Calculated properties

We ran rVV10 on neutral Cu at an interstitial site (Cu_i) in ordered HfSe1.5Te0.5 (space group Cm) (simulation box of 36 atoms) and found that its mean density of states in a window of roughly ±0.4 eV centred on EF is 0.248 states/eV per atom.